First-principles data

- methylated amorphous SiO2 with 2.8 × 10¹⁴ Si-CH3/cm² and 1.4 × 10¹⁴ OH/cm² (SiOCH model), reaction O-[C3H9Si]* + Hf(NMe2)4 → O-Hf(NMe2)3* + [C3H9Si]NMe2 (Hf(NMe2)4 = tetrakis(dimethylamido)hafnium) at a full inhibitor layer of (dimethylamino)trimethylsilane (bound by SiMe3(NMe2) + H* → SiC3H9* + C2H7N; 0.7 per nm²), 1.45 nm² surface unit cell: rev-vdW-DF2//r2SCAN+rVV10 (remark: not checked against measurements; an unconfirmed saddle; one patch of a glass that a learned potential made; the slab may have a lower form) saddle-point energy relative to the isolated reactants 0.75 eV, E_a from the adsorbed state 1.52 eV
- elementary step BH3* + I* → BH2* + HI* on Mo(321): RPBE//rev-vdW-DF2 (remark: not checked against measurements) ΔE_rxn (species adsorbed separately) 1.75 eV
- the aqueous oxidation of the Si-Si bond of SiH2(OH)-Si(SiH3)2GeH3 (a cluster model of SiGe) by H2O2, 3 further explicit waters, etchant at 1 mol/L, multistep oxidation: ωB97M-V/SMD//B3LYP-D4 (remark: this method missed its lab check; in ωB97M-V/SMD it lies below a neighboring minimum, so is no barrier from that side) G(TS1) − G(separated reactants) for Si–O bond formation with H transfer at 25 °C 68.1 kJ/mol, ΔG of TS2 vs. separated reactants (H transfer, 25 °C) 76.6 kJ/mol
- zinc blende GaN with In on 25% of the cation sites, stress-free, one quasi-random Ga36In12N48 cell: r2SCAN+rVV10 V/N_cation 24.51 Å3
- H-terminated Ge(100)-(2×1) (one H per dimer atom), etch step (*Ge)2(*GeH)GeH + HCl(g) → (*Ge)2GeHCl + *GeH2 (HCl breaking the Ge-Ge dimer bond), 1.28 nm² supercell: r2SCAN+rVV10 transition-state shift in the cell's outward dipole moment, referenced to the surface before the step -0.49 e Å, TS Hirshfeld charge (reacting Cl atom) -0.29 e, TS Hirshfeld charge (reacting H atom) -0.04 e, shift in the cell's outward dipole moment in the adsorbed-product state, referenced to the surface before the step -0.20 e Å
- sigma-5 (310)[001] symmetric tilt grain boundary in fcc Rh with Al impurity, one impurity atom per 0.91 nm²: r²SCAN (remark: not checked against measurements) free surface segregation energy E_seg (bulk Rh substitutional reference, as-cleaved solute site, exothermic negative) -0.06 eV
- SiClN(C(CH3)(NCH(CH3)2))(CH(CH3)2)* → SiN(C(CH3)(NCH(CH3)2))(CH(CH3)2)* + Cl* on the Ni-terminated δ-Ni2Si(100) surface (axes b < a < c): harmonic transition-state theory on RPBE//rev-vdW-DF2 log10(k_f/s⁻¹) at 200 °C 9.6, log10(k_f/s⁻¹) at 300 °C 10.1, log10(k_f/s⁻¹) at 400 °C 10.5
- amorphous InGaZnO4 (cooled at 270 K/ps), H atom (neighbours Ga at 1.63 Å (which has 3 O), Zn at 2.02 Å (4 O), In at 2.19 Å (5 O); nearest O at 2.54 and 2.63 Å) at an O vacancy holding one H (charge 0; as H on metal; the missing O was bonded to 2 In, 1 Ga and 1 Zn; nearest metals Ga at 1.8 Å, Zn at 1.8 Å, In at 2.3 Å, In at 3.5 Å and In at 3.6 Å): LAK on r2SCAN geometries (remark: a learned potential made the glass; this form is never the stable one in HSE06) site-projected s spin magnetisation (PAW sphere) 0.002 electrons
- amorphous In-Ga-Zn oxide (In:Ga:Zn = 2:2:1), O atom (bonded to 3 In and 1 Zn; 3.86 Å from the defect) at interstitial H (charge +1; as a hydroxyl; nearest metals Ga at 2.5 Å, Zn at 2.6 Å, In at 2.8 Å, In at 2.8 Å and In at 3.0 Å): r²SCAN (remark: not checked against measurements; a learned potential made the glass; without the cell's charged background, about 0.2 eV higher per unit of positive charge; with the core hole its sign may differ) initial-state O 1s core-level binding energy shift relative to the O average in the defect-free film -0.19 eV, initial-state contribution to the O 1s binding energy shift, referenced to the same atom with no defect present 0.18 eV
- hydroxylated m-ZrO2(-111) slab carrying 4.5 bridging OH per nm², trichloro(cyclopentadienyl)hafnium adsorbed, 1.33 nm² surface unit cell: transition-state theory on rev-vdW-DF2//r2SCAN+rVV10 (remark: not checked against measurements; includes a rearrangement of the surface) k_B T² d ln k_des/dT for molecular desorption at 250 °C 2.36 eV, common logarithm of k_des in s⁻¹ for the molecularly adsorbed species leaving intact at 150 °C -9.2, common logarithm of k_des in s⁻¹ for the molecularly adsorbed species leaving intact at 250 °C -3.8, common logarithm of k_des in s⁻¹ for the molecularly adsorbed species leaving intact at 350 °C -0.2, common logarithm of k_des in s⁻¹ for the molecularly adsorbed species leaving intact at 450 °C 2.4
- polar orthorhombic (Pca21) Hf0.5Zr0.5O2 with Sr on 3.12% of the cation sites and compensating vacancies on 1.56% of the O sites, (111) layer biaxially strained by +2%, one Zr16Hf15SrO63 quasirandom cell, no configurational averaging: r2SCAN+rVV10 Sr effective coordination number 6.3, mean bond length around Sr 2.456 Å, Hf effective coordination number 6.6, mean bond length around Hf 2.138 Å, Zr effective coordination number 6.5, mean bond length around Zr 2.150 Å
- one N atom replacing one O atom in amorphous In-Zn oxide (In:Zn atomic ratio 1:3), O site originally coordinated by three Zn at 1.97, 1.99 and 2.06 Å and one In at 2.22 Å: HISS (remark: a learned potential made the glass; not checked against measurements, and a related check on crystals missed; a single hole may be bound too weakly; one site in one model) effective correlation energy U_eff -0.19 eV
- gas-phase reaction [B(OH)3]2 → 2 B(OH)3: a collision-limit estimate on CCSD(T)//PBE0-D3(BJ) (remark: not checked against measurements; the dimer is a loose pair) upper bound on log10(k∞/s⁻¹) at 200 °C 12.9
- neutral Li atom interacting with a neutral Zr atom in vacuum, in the lowest electronic state located: scalar-relativistic r2SCAN splitting between the two lowest-energy electron configurations found (R = 1.2 Å) 0.36 eV, splitting between the two lowest-energy electron configurations found (R = 1.3 Å) 0.23 eV, splitting between the two lowest-energy electron configurations found (R = 1.4 Å) 0.13 eV, splitting between the two lowest-energy electron configurations found (R = 1.5 Å) 0.05 eV, splitting between the two lowest-energy electron configurations found (R = 1.6 Å) 0.04 eV, splitting between the two lowest-energy electron configurations found (R = 1.8 Å) 0.16 eV
- zinc-blende GaP (space group F-43m), Y on Ga's site, neutral, 1e20 defects/cm³: r2SCAN + T-matrix and Boltzmann transport (remark: this method missed its lab check) lattice thermal conductivity κ_L at 300 K for a boundary mean free path of 20 nm 6.02 W/(m·K), lattice thermal conductivity κ_L at 300 K for a boundary mean free path of 100 nm 12.0 W/(m·K), lattice thermal conductivity κ_L at 300 K for a boundary mean free path of 1000 nm 19.8 W/(m·K)
- the reaction WO(OH)Cl2* → WOCl2* + OH* on W(110): harmonic transition-state theory on r2SCAN+rVV10//rev-vdW-DF2 (remark: the same calculation in rev-vdW-DF2 missed its lab check on barriers; further bonds break past the saddle) log10(k_f/s⁻¹) at 200 °C 4.7, log10(k_f/s⁻¹) at 300 °C 6.0, log10(k_f/s⁻¹) at 400 °C 6.9, log10 of the reverse rate constant in s⁻¹ at 300 °C, per site at unit coverages 4.2